Calculated properties

DFT (r2SCAN) predicts that ZrNbAlC in P-3m1, No. 164 has a density of states within about 0.2 eV of the Fermi level of 0.328 states/eV per atom. Stillinger-Weber (force field) predicts that Cd3Zn2S4Se in R3m, No. 160 has a bulk modulus of 74 GPa.